We ran LAK ΔSCF on r²SCAN geometries on a Ga atom (neighbours O at 1.81, 1.93, 1.97, 1.98 and 2.00 Å; nearest metal Zn at 3.09 Å; 3.71 Å from the defect) at interstitial H (charge +1; as a hydroxyl; nearest metals Zn at 2.4 Å, Zn at 2.5 Å, In at 2.7 Å, Ga at 2.7 Å and Zn at 2.8 Å) in amorphous InGaZnO4 quenched at 3 K/ps (remark: not checked against measurements; a learned potential made the glass; includes a lasting rearrangement of the glass; without the cell's charged background, about 0.2 eV higher per unit of positive charge) and found that its Ga 2p core-level binding energy shift relative to the Ga average in the defect-free film is -0.55 eV.
We ran HSE06-D3(BJ)//r²SCAN+rVV10 on the reaction Si* + F* + Hacac(g) → Si(acac)* + HF(g) at a top Si atom (originally bonded to 3 O and 1 F) on α-cristobalite SiO2(101) with 4.9 F per nm² (1.63 nm² cell) (remark: not checked against measurements) and found that its ligand uptake energy (negative = exothermic) is 0.40 eV.
When the reaction CH3CH2OH* → CH2CH2OH* + H* on Ni(111) is calculated with optB88-vdW//rev-vdW-DF2 (remark: not checked against measurements), the ΔrE for separately adsorbed species is 0.19 eV.
We ran LAK ΔSCF on r²SCAN geometries on an O atom (neighbours Ga at 1.77 Å (which has 4 O), Ga at 1.89 Å (5 O), Ga at 1.96 Å (3 O); 3.34 Å from the defect) at an O vacancy holding one H (charge -1; as H on metal; the missing O was bonded to 3 Ga; nearest metals Ga at 1.7 Å, Ga at 1.9 Å, Ga at 2.3 Å, Ga at 3.4 Å and Ga at 3.6 Å) in a-Ga2O3 (remark: not checked against measurements; a learned potential made the glass; metals trap two of the electrons, and in HSE06 such forms are almost never as stable as charge +1; without the cell's charged background, about 0.2 eV higher per unit of positive charge) and found that its O 1s core-level binding energy shift relative to the O average in the defect-free film is -0.86 eV.
We ran binary-encounter-Bethe (BEB) theory on Hartree-Fock orbitals with an ωB97M-V threshold on gaseous TiF4(C2H4) (name: (ethylene)tetrafluorotitanium) (remark: not checked against measurements; Hartree-Fock's electronic state may differ from DFT's) and found that its 100 eV total electron ionisation (EI) cross-section is 10.7 Å², its 200 eV total electron ionisation (EI) cross-section is 9.64 Å², its 500 eV total electron ionisation (EI) cross-section is 6.26 Å² and its 1000 eV total electron ionisation (EI) cross-section is 3.96 Å².
When the B_i defect in elemental silicon (q = -1, point group C1, approximately Cs) is calculated with HSE06 at r²SCAN's lattice, the average distance between the defect B and its 2 neighbouring Si atoms in a supercell of 64 lattice sites sampled at a single k-point is 1.961 Å.
We ran B2GP-PLYP-D3(BJ)//ωB97X-D3(BJ) on gaseous GaH2(NEtMe) (name: (ethylmethylamido)dihydridogallium) and found that its vertical ionization potential is 8.24 eV.
We ran one-shot HSE06 on r²SCAN+rVV10 orbitals and geometries on a substrate-free ZrO2 film 5 cation layers thick, cut parallel to the (101) plane of the tetragonal P42/nmc crystal (2 oxygen per 45 Å² of each face exchanged for 2 fluorine apiece, indices for lattice parameters 3.6, 3.6 and 5.2 Å) (remark: not checked against measurements) and found that its specific surface energy (mean of both faces, relative to the crystal and free HF and H2O at 0 K) is -0.31 J/m2, its relative energy ΔE with the bulk m-phase (P21/c) and isolated HF and H2O at 0 K as reference states is 8.8 meV per cation, its energy of the uncleaved crystal above the bulk monoclinic phase (space group P21/c) is 96.6 meV per cation, its reaction energy relative to the bare film per O replaced by 2 F, consuming HF and releasing H2O (negative if favorable) is -2.085 eV and its change in ionization potential relative to the bare film (from the bulk VBM, averaged over both surfaces) is 1.52 eV.